Computed values

With r2SCAN with HSE06 band edges, we obtain for Sb on InAlAs2(110) (remark: this method failed a lab check: a barrier's change between two contacts on one III–V crystal; this method failed a lab check: a barrier's change between two nitrides or other such compounds on Si or Ge) a Schottky barrier to the conduction band of 0.673 eV and a Schottky barrier to the valence band of 0.687 eV.

Calculations on the interface of Ba0.5Sr0.5Sn0.5Ti0.5O3 with BaTiO3 on a (001) SrZrO3 substrate with a dielectric-dependent hybrid with spin–orbit coupling (remark: this method failed a lab check: barrier for electrons) yield a CBO (BaTiO3 relative to Ba0.5Sr0.5Sn0.5Ti0.5O3) of -1.32 eV.

With r2SCAN+rVV10, we obtain for Fm-3m PbS(110) on I41/amd ZrSiO4(100) an ideal work of separation of 0.922 J m-2, a closest atomic contact across the interface of 2.29 angstrom and a potential step due to the interface dipole of -0.886 eV.

With r2SCAN+rVV10 with HSE06 band edges, we obtain for a t-ZrO2(100)/InPO4(011) junction a VBO (ZrO2 relative to InPO4) of 0.495 eV and a CBO (ZrO2 relative to InPO4) of 1.66 eV.

Calculations on KTbS2(0001)/TbAsO4(100) with r2SCAN+rVV10 yield an ideal work of separation of 0.211 J m-2, a closest atomic contact across the interface of 2.79 angstrom and a potential step due to the interface dipole of -0.989 eV.

With r2SCAN+rVV10, we obtain for AlGaN2(110) [wurtzite (10-10)]/Ag2ZnSiS4(010) an ideal work of separation of 0.819 J m-2, a closest atomic contact across the interface of 2.01 angstrom and a potential step due to the interface dipole of -0.535 eV.

With r2SCAN+rVV10 with HSE06 band edges, we obtain for a Rb2PtCl6(110)/CaO(100) junction a VBO (Rb2PtCl6 relative to CaO) of -1.78 eV and a CBO (Rb2PtCl6 relative to CaO) of -4.08 eV.

With r2SCAN+rVV10 with HSE06 band edges, we obtain for a CdP2(100)/hexagonal MoS2(0001) junction a VBO (CdP2 relative to MoS2) of 0.541 eV and a CBO (CdP2 relative to MoS2) of 1.21 eV.

With r2SCAN+rVV10 with HSE06 band edges, we obtain for R3m GeTe(11-20) on P4/mmm K2PtCl4(201) a VBO (GeTe relative to K2PtCl4) of 1.80 eV and a CBO (GeTe relative to K2PtCl4) of -0.561 eV.

Calculations on AlF3(10-14)/GaAs(110) with r2SCAN+rVV10 yield an ideal work of separation of 0.563 J m-2, a closest atomic contact across the interface of 2.06 angstrom and a potential step due to the interface dipole of 1.74 eV.

With r2SCAN+rVV10 with HSE06 band edges, we obtain for I-42d MgGeP2(100) on P63/mmc K3Sb(10-10), fit 2 a VBO (MgGeP2 relative to K3Sb) of -0.530 eV and a CBO (MgGeP2 relative to K3Sb) of 0.687 eV.

With r2SCAN+rVV10 with HSE06 band edges, we obtain for a RbTmO2(10-14)/Sr3BiN(110) junction (remark: 4f levels left out) a VBO (RbTmO2 relative to Sr3BiN) of -3.54 eV and a CBO (RbTmO2 relative to Sr3BiN) of 0.849 eV.

With r2SCAN+rVV10 with HSE06 band edges, we obtain for a SrS2(112)/SrCuAs(10-12) junction a VBO (SrS2 relative to SrCuAs) of -1.67 eV and a CBO (SrS2 relative to SrCuAs) of 0.178 eV.

With HSE06 with spin–orbit coupling, we obtain for Al0.75Ga0.25As0.6875Sb0.3125/In0.625Ga0.375As on InP(110) a CBO (In0.625Ga0.375As relative to Al0.75Ga0.25As0.6875Sb0.3125) of -0.993 eV, a VBO (Al0.75Ga0.25As0.6875Sb0.3125 relative to In0.625Ga0.375As) of -0.0559 eV, a calculated band gap of Al0.75Ga0.25As0.6875Sb0.3125 of 1.60 eV and a calculated band gap of In0.625Ga0.375As of 0.553 eV.

With r2SCAN+rVV10, we obtain for P42/mnm TaO2(100) on F-43m BN(111)B, fit 2 a closest atomic contact across the interface of 1.36 angstrom and a potential step due to the interface dipole of -0.708 eV.

Calculations on a Pt(111)/CuAlS2(101) stack with r2SCAN+rVV10 with HSE06 band edges (remark: this method failed a lab check: a barrier's change between two metals on one substrate) yield a Schottky barrier to the conduction band of 1.91 eV and a Schottky barrier to the valence band of 1.23 eV.